Mo1 V2 [Fd-3m], neutral vanadium-on-Mo antisite, 24-atom cell, Mo-rich; DFT (r2SCAN); defect formation energy 0.00 eV